First-principles data

| Crystal | System | Method | Remark | Result |
|---|---|---|---|---|
| vacancy-compensated Sr-doped Pca2₁ Hf0.5Zr0.5O2, Sr on 3.12% of cation sites and vacancies on 1.56% of O sites | ε = -2% (biaxial), (111) film, Zr16Hf15SrO63 SQS supercell, uniform P reversal along the tetragonal-mediated path | r²SCAN | not checked against measurements; the tetragonal structure is distorted | switching barrier Eb 52.1 meV per formula unit; energy of the polarization-reversed state with respect to the starting state, for a fixed dopant arrangement 39.9 meV per formula unit; Ps = ΔP/2 along the c axis 50.5 μC/cm2 |
| polar orthorhombic (Pca21) ZrO2 with La on 6.25% of the cation sites and compensating vacancies on 1.56% of the O sites | (001) film at -2% biaxial strain, one quasi-random Zr30La2O63 cell, uniform polarization reversal with oxygen crossing the cation planes, through Pbcm | LDA | not checked against measurements | switching barrier Eb 121.6 meV per formula unit; energy of the polarization-reversed state with respect to the starting state, for a fixed dopant arrangement 4.1 meV per formula unit; Ps = ΔP/2 along the c axis 65.9 μC/cm2 |
| ZnS (wurtzite), Mg content 33.3% of cation sites | zero stress, single Zn32Mg16S48 SQS, lowest-energy unconstrained switching path found, 48 f.u. reversed | LDA | not checked against measurements | switching barrier Eb 74.7 meV per formula unit |
| polar orthorhombic (Pca21) ZrO2 with Al on 3.12% of the cation sites and H on 1.56% of the anion sites | stress-free, one quasi-random Zr31AlO63H cell, uniform polarization reversal through the tetragonal structure | r2SCAN+rVV10 | not checked against measurements | switching barrier Eb 37.3 meV per formula unit; energy of the polarization-reversed state with respect to the starting state, for a fixed dopant arrangement 14.8 meV per formula unit; Ps = ΔP/2 along the c axis 51.0 μC/cm2 |